InCl in No. 225 | AFQMC | atomisation energy per atom: 2.939 eV/atom [experimental value: InCl (P213): cohesive energy = 2.95 eV per atom]